Sc3AlN4 (C2/m, No. 12), P = 6 GPa
functional: PET-OMat-S (machine-learned potential)
volume: 10.5 Å³ per atom